Computed values

Calculations on cubic La₂AlRhO₆ in Fm3̄m, #225 with DFT (r2SCAN) yield an electrons per atom (filled shells, La 5d) of 1.1, a band centre from the valence band top (filled shells, La 5d) of -4.27 eV, an electrons per atom (filled shells, La 4f) of 0.2, a band centre from the valence band top (filled shells, La 4f) of -3.03 eV, an electrons per atom (filled shells, Al 3p) of 0.6 and a band centre from the valence band top (filled shells, Al 3p) of -5.87 eV.

Calculations on tetragonal SrMgNi₈Sn₄ in I422, #97 with DFT (r2SCAN) yield a resistivity times mean free path along worst axis of 22.7 ×10⁻¹⁶ Ω m².

With r2SCAN shifted to the HSE06 gap, we obtain for Lu(SeO3)Cl in Pnma an onset of direct absorption at 1 per μm of 6.08 eV, a theoretical onset above band gap of 0.08 eV, an onset of direct absorption at 10 per μm of 6.13 eV, a direct absorption at 589 nm of 0.00 per μm and an efficiency of an ideal solar cell 0.5 μm thick by direct absorption of 0.0 %.

With DFT (r2SCAN), we obtain for orthorhombic Ca₃Pd₄Si₄ in Immm, #71 an electrons per atom (filled shells, Pd 4d) of 9.4, a band centre from the Fermi level (filled shells, Pd 4d) of -3.81 eV, an electrons per atom (filled shells, Si 3p) of 3.2 and a band centre from the Fermi level (filled shells, Si 3p) of -3.00 eV.

With r2SCAN + spin-orbit coupling, we obtain for C14H14Cl2N2OZn in P-1 a valence spin splitting of 0.00 meV, a valence spin splitting coefficient α of 0.00 eV Å, a conduction spin splitting of 0.00 meV and a conduction spin splitting coefficient α of 0.00 eV Å.

Calculations on CoNb3Se8 in Pmm2 with r2SCAN+rVV10 yield a mean Bader charge (Co) of 0.53 e, a mean Bader charge (Nb) of 1.51 e and a mean Bader charge (Se) of -0.63 e.

Calculations on SrAuAs2 in Cmcm with DFT (r2SCAN) yield an electrons per atom (filled shells, Au 5d) of 9.6, a band centre from the Fermi level (filled shells, Au 5d) of -5.08 eV, an electrons per atom (filled shells, As 4s) of 1.8, a band centre from the Fermi level (filled shells, As 4s) of -10.99 eV, an electrons per atom (filled shells, As 4p) of 3.9 and a band centre from the Fermi level (filled shells, As 4p) of -3.26 eV.

Calculations on KNdTe2 in R-3m with hybrid DFT (HSE06) (remark: 4f levels left out) yield a theoretical least direct gap of 2.69 eV, a theoretical band gap with spin-orbit coupling of 1.57 eV and a theoretical least direct gap with spin-orbit coupling of 2.49 eV.